Calculated properties

Task: estimate the HSE06 result for Mn replacing B in zinc-blende boron nitride (charge +2, spin 1, about Td symmetry, nucleus: B with 4 N at 1.56 to 1.57 Å, 3.63 Å from the atom with the most spin, mean of 6 alike).
Answer: quadrupole coupling eQVzz/h of ¹¹B -0.25 MHz, field-gradient asymmetry η 0.76 and net spin on the atom (in its Voronoi cell) 0.000 electrons